First-principles data

wurtzite InN in P63mc, O on N's site, charge +1, no free-carrier scattering, 1e20 defects/cm³; r2SCAN + T-matrix and Boltzmann transport (remark: this method missed its lab check on dopants that give free carriers); average phonon-defect scattering rate at 0.5 THz due to the mass difference only: 6e-06 ns⁻¹; average phonon-defect scattering rate at 1 THz due to the mass difference only: 9.3e-05 ns⁻¹; average phonon-defect scattering rate at 1.5 THz due to the mass difference only: 0.00046 ns⁻¹; average phonon-defect scattering rate at 2 THz due to the mass difference only: 0.0015 ns⁻¹; average phonon-defect scattering rate at 3 THz due to the mass difference only: 0.0099 ns⁻¹; average phonon-defect scattering rate at 4 THz due to the mass difference only: 0.0068 ns⁻¹